Formula, Case, Theory, Remark, Initial-state O 1s binding-energy shift (relative to its element's mean in the defect-free film) [eV], Initial-state O 1s binding-energy shift (relative to the same atom without the defect) [eV]
amorphous InGaZnO4 (a-InGaZnO4), "O atom (bonded to 1 In, 1 Ga and 2 Zn; 3.76 Å from the defect) at an O vacancy holding two H (charge +2; as one H on metal and a hydroxyl; the missing O was bonded to 2 In, 1 Ga and 1 Zn; nearest metals In at 2.0 Å, Zn at 2.1 Å, Ga at 2.3 Å, In at 2.8 Å and Zn at 3.2 Å)", r2SCAN meta-GGA, "not checked against measurements; a learned potential made the glass; without the cell's charged background, about 0.2 eV higher per unit of positive charge; with the core hole its sign may differ", 0.32, 0.20